First-principles data

Q: What does optB86b-vdW give for the Sn_Si defect in Ni₂Si₂Zr in No. 139 (1/10 substitution)?
A: The DOS within ~0.4 eV of EF is 0.597 states/eV per atom.

Task: estimate the HSE06 result for the neutral Vac_Ga defect (site 5 of 6) in As₃Ga₆N₂P in No. 1 (24-atom host supercell).
Answer: DOS within ~0.4 eV of EF 0.171 states/eV per atom

Q: What does r2SCAN give for Cu substituting for Co in Co2AuS4 in I41/amd (1 in 8)?
A: The DOS within ~0.4 eV of EF is 0.421 states/eV per atom.

Q: What does mTASK give for B substituting for C in Fe3C in R-3c (1 in 8)?
A: The DOS within ~0.4 eV of EF is 0.456 states/eV per atom, the spin polarization P close to the Fermi level is -51.33 %, the total spin moment per cell is 57.17 Bohr magnetons and the highest spin magnetic moment among all atomic sites is 2.487 Bohr magnetons.

Q: What does r2SCAN give for the neutral Va_V defect (site 2 of 2) in AuC₂CuV₄ in No. 187 (32-atom host supercell)?
A: The DOS within ~0.4 eV of EF is 0.704 states/eV per atom.

Task: estimate the r2SCAN+SOC result for AgBa₄Zn in No. 123.
Answer: DOS within ~0.4 eV of EF 0.984 states/eV per atom

Q: What does r2SCAN give for Co₇Cu in No. 225?
A: The DOS within ~0.4 eV of EF is 0.889 states/eV per atom, the spin polarization P close to the Fermi level is -70.80 % and the highest spin magnetic moment among all atomic sites is 1.921 Bohr magnetons.

Task: estimate the r2SCAN result for Y4Hf4Zn7Cd in C2/m (far pair).
Answer: DOS within ~0.4 eV of EF 0.630 states/eV per atom and defect pairing energy (negative when pairing is favourable) -0.012 eV

Task: estimate the r2SCAN-L result for the Ge_Al defect (next to 6 Al, 2 Nb, 2 Ti and 2 W) in Al₅NbTiW in No. 123 (1/20 substitution).
Answer: DOS within ~0.4 eV of EF 0.567 states/eV per atom

Task: estimate the MS-B86bl result for BaLaRu2Ge2 in P4mm.
Answer: DOS within ~0.4 eV of EF 0.628 states/eV per atom

Task: estimate the TASK result for Au₄Mn₂Pd₃ in No. 12 (remark: not the ground state).
Answer: DOS within ~0.4 eV of EF 0.326 states/eV per atom, spin polarization P close to the Fermi level -12.80 % and highest spin magnetic moment among all atomic sites 4.385 Bohr magnetons

Task: estimate the PBEsol result for a neutral Ga vacancy in Sc4Ru2NiGa in R-3m (32-atom cell).
Answer: DOS within ~0.4 eV of EF 0.543 states/eV per atom

Q: What does HSE06 give for the neutral In_Sc defect in In₅RhSc in No. 123 (28-atom host supercell)?
A: The DOS within ~0.4 eV of EF is 0.316 states/eV per atom.

Q: What does HSE06 give for Cr3W3Pt2 in R32?
A: The DOS within ~0.4 eV of EF is 0.497 states/eV per atom, the spin polarization P close to the Fermi level is 17.09 % and the highest spin magnetic moment among all atomic sites is 2.526 Bohr magnetons.

Q: What does LDA give for NbPtSi in No. 62?
A: The DOS within ~0.4 eV of EF is 0.580 states/eV per atom.

Q: What does HSEsol give for the Au_Ru defect in Ga₂PdRu in No. 225 (1/8 substitution)?
A: The DOS within ~0.4 eV of EF is 0.349 states/eV per atom.

Task: estimate the PBEsol result for Al₂Ga₄Pd₃Ru₃ in No. 12.
Answer: DOS within ~0.4 eV of EF 0.258 states/eV per atom and mixing energy relative to RuPdGa₂ and RuPdAl₂ in the P4/mmm structure 1.280 meV/atom

Task: estimate the r2SCAN+rVV10 result for the neutral Vac_Mg defect in BMg₂Pt₆ in No. 123 (36-atom host supercell).
Answer: DOS within ~0.4 eV of EF 0.564 states/eV per atom

Q: What does r2SCAN give for the neutral Hᵢ defect in Ni₆RuZn in No. 123 (32-atom host supercell)?
A: The DOS within ~0.4 eV of EF is 1.259 states/eV per atom.

Task: estimate the HSE06 result for the Cr_Fe defect (site 2 of 3) in FeGa in No. 166 (1/13 substitution).
Answer: DOS within ~0.4 eV of EF 0.231 states/eV per atom, spin polarization P close to the Fermi level -38.26 %, total spin moment per cell 32.87 Bohr magnetons and highest spin magnetic moment among all atomic sites 3.092 Bohr magnetons

Q: What does LDA give for NTa in No. 194?
A: The DOS within ~0.4 eV of EF is 0.183 states/eV per atom.

Q: What does r2SCAN give for the neutral Vac_In defect in InN₂SbTi₄ in No. 187 (32-atom host supercell)?
A: The DOS within ~0.4 eV of EF is 0.600 states/eV per atom.

Task: estimate the LDA result for the Sn_Al defect in AlSi₂Sr in No. 164 (25% Sn doping).
Answer: DOS within ~0.4 eV of EF 0.305 states/eV per atom

Q: What does r2SCAN give for CNb₂S MAX phase?
A: The DOS within ~0.4 eV of EF is 0.425 states/eV per atom.

Task: estimate the PBEsol result for NiPdRh₄Zn₆ in No. 139.
Answer: DOS within ~0.4 eV of EF 0.595 states/eV per atom and mixing energy relative to Rh₂PdZn₃ and Rh₂NiZn₃ in the P4/mmm structure 10.20 meV/atom

Task: estimate the r2SCAN result for the Ga_Si defect (next to 3 Fe, 1 Si and 5 Ti) in FeSi₂Ti₂ in No. 12 (1/12 substitution) (remark: doubtful: the average over energy may be far from the value at the Fermi level itself, and can even change the other way).
Answer: DOS within ~0.4 eV of EF 0.602 states/eV per atom

Task: estimate the PBEsol result for Ag₂Co₂Nb₃Ru₅ in No. 6.
Answer: DOS within ~0.4 eV of EF 0.852 states/eV per atom, spin polarization P close to the Fermi level -4.74 % and highest spin magnetic moment among all atomic sites 0.472 Bohr magnetons

Q: What does HSE06 give for Co3GaC in Pm-3m?
A: The DOS within ~0.4 eV of EF is 0.326 states/eV per atom.

Q: What does HSE06 give for the In_Ti defect in O₅Ti₄ in No. 87 (1/16 substitution)?
A: The DOS within ~0.4 eV of EF is 0.203 states/eV per atom.

Task: estimate the SCAN+rVV10 result for PSc₃ in No. 62.
Answer: DOS within ~0.4 eV of EF 0.909 states/eV per atom

Q: What does r2SCAN+rVV10 give for Ti substituting for Pt in L10 CoPt in P4/mmm (1 in 16) (remark: doubtful)?
A: The DOS within ~0.4 eV of EF is 0.837 states/eV per atom, the spin polarization P close to the Fermi level is -62.46 %, the total spin moment per cell is 36.05 Bohr magnetons and the highest spin magnetic moment among all atomic sites is 2.128 Bohr magnetons.

Task: estimate the r2SCAN+D4 result for AlB2-type B₂Mg.
Answer: DOS within ~0.4 eV of EF 0.204 states/eV per atom